Calculated properties

Formula & Symmetry & Method & Energy of mixing from In2PAs and Al2PAs in the R3m structure [meV/atom] \\
\hline
AlIn3P2As2 & Pm & PET-OMat-S+D3(BJ) (machine-learned potential) & 21.58 \\